First-principles data

| Formula | Symmetry | Case | Method | Density of states within about 0.4 eV of the Fermi energy [states/eV per atom] | Spin polarization P close to the Fermi level [%] | Total magnetic moment per cell [μ_B] | Maximum spin magnetic moment on a single atom [μ_B] |
|---|---|---|---|---|---|---|---|
| VMnAl₂ | P4/mmm | neutral Al_V, 32-atom cell | PBEsol | 0.692 | -6.97 | 19.41 | 2.385 |